DFT results

Compound & Symmetry & Functional & Result \\
\hline
C₂H₆CdCl₂N₁₀ & P2₁/c, No. 14 & r²SCAN+rVV10 & electric field gradient Vzz at Cd -3.59 ×10²¹ V/m²; (Vxx − Vyy)/Vzz at the Cd site 0.30; electric field gradient Vzz at C -1.53 ×10²¹ V/m²; (Vxx − Vyy)/Vzz at the C site 0.88; electric field gradient Vzz at Cl -5.50 ×10²¹ V/m²; (Vxx − Vyy)/Vzz at the Cl site 0.18 \\
CsTlPuSe₃ & P2₁/m, No. 11 & r²SCAN+rVV10 & me* 24.00 m0 \\